Calculations on a (110) slab of Nb5Mo4Al in P4/mmm (film 9.1 angstroms in thickness) with r²SCAN yield a mean density of states in a window of roughly ±0.2 eV centred on E_F of 0.794 states/eV per atom.